DFT results

## elementary step SiF* + H* → HF* + Si* on tetragonal MoSi2(112) with Si termination
harmonic transition-state theory on optB88-vdW//rev-vdW-DF2 results
remark: the same calculation in rev-vdW-DF2 missed its lab check on barriers
log10 of the backward rate constant in site⁻¹ s⁻¹ at 300 °C and unit coverages: 7.0

## elementary step CHNH2* + * → NH2* + CH* on Si-terminated TaSi2(10-12)
harmonic transition-state theory on rev-vdW-DF2 results
remark: this method missed its lab check on barriers
log10 of the backward rate constant in site⁻¹ s⁻¹ at 300 °C and unit coverages: -6.4

## Cl scission step SiCl3OC(CH3)(CHC(CH3)(O))* → SiCl2OC(CH3)(CHC(CH3)(O))* + Cl* on the Si termination of CoSi2(111)
harmonic transition-state theory on optB88-vdW//rev-vdW-DF2 results
remark: the same calculation in rev-vdW-DF2 missed its lab check on barriers
log10 of the backward rate constant in site⁻¹ s⁻¹ at 300 °C and unit coverages: -2.6
log10 of the reactive sticking coefficient at 300 °C: -5.3

## Al(CH3)2Cl* + TiI4* -> Al(CH3)2ClI* + TiI3* on Al-terminated Al3Ti (110)
harmonic transition-state theory on RPBE//rev-vdW-DF2 results
remark: close to its periodic image, so may depend on the cell's size; only an estimate, as no saddle converged
log10 of the backward rate constant in site⁻¹ s⁻¹ at 300 °C and unit coverages: 4.9

## Mo(CH3)F5* dissociation into MoF5* and CH3* on Mo(110)
harmonic transition-state theory on optB88-vdW//rev-vdW-DF2 results
remark: the same calculation in rev-vdW-DF2 missed its lab check on barriers; no saddle, as the path falls straight to the products; a reactant or product has no intact minimum; further bonds break past the saddle
log10 of the backward rate constant in site⁻¹ s⁻¹ at 300 °C and unit coverages: -1.0

## splitting of adsorbed O2 into 2 adsorbed oxygen atoms on the ruthenium (0001) surface carrying 1.9 cyclopentadienyl groups per square nanometer, simulation cell of 1.59 nm² in the surface plane
harmonic transition-state theory on r2SCAN+rVV10//rev-vdW-DF2 results
remark: the same calculation in rev-vdW-DF2 missed its lab check on clean surfaces' barriers; the saddle is mainly another motion than the bond's breaking
log10 of the backward rate constant in site⁻¹ s⁻¹ at 300 °C and unit coverages: -22.4

## SiF3CH3* dissociation into CH3* and SiF3* on W(110)
harmonic transition-state theory on RPBE//rev-vdW-DF2 results
remark: DFT didn't follow the whole path
log10 of the backward rate constant in site⁻¹ s⁻¹ at 300 °C and unit coverages: -2.0
log10 of the reactive sticking coefficient at 300 °C: -15.5

## the reaction CH3NC(CH3)NCH* → CH3NC(CH3)N* + CH* on Al-terminated RuAl(100)
harmonic transition-state theory on r2SCAN+rVV10//rev-vdW-DF2 results
remark: the same calculation in rev-vdW-DF2 missed its lab check on barriers; the program warned about an electronic state
log10 of the backward rate constant in site⁻¹ s⁻¹ at 300 °C and unit coverages: 1.4

## decomposition of chemisorbed or physisorbed AlFI2 to surface-bound AlI2 and F on Al/Rh-terminated RhAl(110)
harmonic transition-state theory on optB88-vdW//rev-vdW-DF2 results
remark: the same calculation in rev-vdW-DF2 missed its lab check on barriers; a pose with a barely broken bond is lower; only an estimate, as no saddle converged
log10 of the backward rate constant in site⁻¹ s⁻¹ at 300 °C and unit coverages: 11.7

## reaction CN* → C* + N* on Si-terminated TiSi(210) (axes b < c < a)
harmonic transition-state theory on r2SCAN+rVV10//rev-vdW-DF2 results
remark: the same calculation in rev-vdW-DF2 missed its lab check on barriers; the surface itself rearranges
log10 of the backward rate constant in site⁻¹ s⁻¹ at 300 °C and unit coverages: -1.9

## H atom transfer from adsorbed CH3CH2CH2CH3 to the Si-terminated Mo3Si(110) surface, leaving CH3CH2CH2CH2*
harmonic transition-state theory on RPBE//rev-vdW-DF2 results
remark: the barrier may be too low, as DFT didn't follow the whole path
log10 of the backward rate constant in site⁻¹ s⁻¹ at 300 °C and unit coverages: 5.2
log10 of the reactive sticking coefficient at 300 °C: -17.4

## elementary step Ta(C2H4)Cl4* + * → TaCl4* + C2H4* on Al-terminated Al3Ta(110)
harmonic transition-state theory on r2SCAN+rVV10//rev-vdW-DF2 results
remark: the same calculation in rev-vdW-DF2 missed its lab check on barriers; the program warned about an electronic state
log10 of the backward rate constant in site⁻¹ s⁻¹ at 300 °C and unit coverages: 4.0

## adsorbed H2O + adsorbed F → adsorbed HF + adsorbed OH on Al-terminated θ-CuAl2(001)
harmonic transition-state theory on RPBE//rev-vdW-DF2 results
remark: a lower minimum than the products' lies just after the saddle
log10 of the backward rate constant in site⁻¹ s⁻¹ at 300 °C and unit coverages: 13.1

## reaction Al(CH3)3Cl* + TiCpCl2* → Ti(CH3)CpCl2* + Al(CH3)2Cl* on Al-terminated γ-TiAl(110)
harmonic transition-state theory on r2SCAN+rVV10//rev-vdW-DF2 results
remark: the same calculation in rev-vdW-DF2 missed its lab check on barriers; the energy of spin polarization is rev-vdW-DF2's; only an estimate, as no saddle converged; the slab's lower magnetic state isn't used
log10 of the backward rate constant in site⁻¹ s⁻¹ at 300 °C and unit coverages: 0.4

## *CNH → *NH + *C on β-Mo2N(001) (Mo/N-terminated)
harmonic transition-state theory on r2SCAN+rVV10//rev-vdW-DF2 results
remark: the same calculation in rev-vdW-DF2 missed its lab check on barriers; the saddle has no imaginary mode on a rigid slab
log10 of the backward rate constant in site⁻¹ s⁻¹ at 300 °C and unit coverages: -10.0

## decomposition of chemisorbed or physisorbed AlFI2 to surface-bound AlI2 and F on Al/Co-terminated CoAl(110)
harmonic transition-state theory on RPBE//rev-vdW-DF2 results
remark: a bond is so stretched that an adsorbate may be little more than its pieces; the barrier may be too low, as DFT didn't follow the whole path
log10 of the backward rate constant in site⁻¹ s⁻¹ at 300 °C and unit coverages: 4.7

## H transfer to the surface, AlH2(N(CH3)3)* → AlH(N(CH3)3)* + H*, on Rh(111)
harmonic transition-state theory on optB88-vdW//rev-vdW-DF2 results
remark: the same calculation in rev-vdW-DF2 missed its lab check on barriers
log10 of the backward rate constant in site⁻¹ s⁻¹ at 300 °C and unit coverages: 12.6

## the reaction SiH3OC(CH3)(CHC(CH3)(O))* → SiH2OC(CH3)(CHC(CH3)(O))* + H* on Ni/Si-terminated NiSi(111)
harmonic transition-state theory on optB88-vdW//rev-vdW-DF2 results
remark: the same calculation in rev-vdW-DF2 missed its lab check on barriers; the barrier may be too low, as DFT didn't follow the whole path
log10 of the backward rate constant in site⁻¹ s⁻¹ at 300 °C and unit coverages: 2.8
log10 of the reactive sticking coefficient at 300 °C: 0.0

## the reaction SiCl2I2* → SiCl2I* + I* on Si-terminated tetragonal WSi2(112)
harmonic transition-state theory on RPBE//rev-vdW-DF2 results
log10 of the backward rate constant in site⁻¹ s⁻¹ at 300 °C and unit coverages: 4.5
log10 of the reactive sticking coefficient at 300 °C: -1.0

## splitting of chemisorbed Co(PF3) into a cobalt adatom and adsorbed PF3 on Co(0001)
harmonic transition-state theory on optB88-vdW//rev-vdW-DF2 results
remark: the same calculation in rev-vdW-DF2 missed its lab check on barriers; no saddle, as the path falls straight to the products
log10 of the backward rate constant in site⁻¹ s⁻¹ at 300 °C and unit coverages: 11.9

## the reaction SiI3* → SiI2* + I* on Si-terminated C49-TiSi2(021) (axes a < c < b)
harmonic transition-state theory on rev-vdW-DF2 results
remark: this method missed its lab check on barriers; an adsorbate has partly split; the surface itself rearranges; DFT didn't follow the whole path; the saddle is mainly another motion than the bond's breaking
log10 of the backward rate constant in site⁻¹ s⁻¹ at 300 °C and unit coverages: 5.4

## H2_ad → 2 H_ad on Ir(111) with a preadsorbed I layer of 6.8 atoms nm⁻², simulation cell of 1.03 nm² in the surface plane
harmonic transition-state theory on rev-vdW-DF2 results
remark: this method missed its lab check on clean surfaces' barriers; getting through the layer probably has a higher barrier; no saddle was found on the path
log10 of the backward rate constant in site⁻¹ s⁻¹ at 300 °C and unit coverages: 12.1
common logarithm of the reaction probability per surface collision from the gas phase at 300 °C, layer blocking not included: -3.0

## the reaction CN* → C* + N* on Si-terminated NiSi2(111)
harmonic transition-state theory on RPBE//rev-vdW-DF2 results
remark: the surface itself rearranges; a lower minimum than the products' lies just after the saddle; a much lower path may exist
log10 of the backward rate constant in site⁻¹ s⁻¹ at 300 °C and unit coverages: 4.3

## the reaction SiF3I* → SiF3* + I* on Si-terminated NbSi2(10-12)
harmonic transition-state theory on RPBE//rev-vdW-DF2 results
log10 of the backward rate constant in site⁻¹ s⁻¹ at 300 °C and unit coverages: 0.8
log10 of the reactive sticking coefficient at 300 °C: -8.6

## SiH3CH3* → CH3* + SiH3* on the Si-terminated ZrSi2(021) surface (c < a < b)
harmonic transition-state theory on RPBE//rev-vdW-DF2 results
log10 of the backward rate constant in site⁻¹ s⁻¹ at 300 °C and unit coverages: -5.9
log10 of the reactive sticking coefficient at 300 °C: -14.9